{"compound": "SiO2/Si3N4", "system": "interstitial O (charge +1; spin moment 1 μB; 2.9 Å into the amorphous Si3N4 from the interface; nearest its centre are O at 0.0 Å, Si at 1.6 Å and Si at 1.6 Å) in a stack", "method": "PBEsol on HSE06 geometries", "remark": "atoms' shifts narrowly missed their lab check; one small model of the interface; atoms move off their sites", "initial-state Si 2p BE shift due to the defect for the atom with the higher of 2 distinct values 3.4 Å from its center [eV]": 0.34, "defect-induced initial-state ΔEB(O 1s) for one atom at a distance of 3.4 Å from the defect center [eV]": 0.34, "defect-induced initial-state ΔEB(Si 2p) for one atom at a distance of 3.5 Å from the defect center [eV]": 0.61}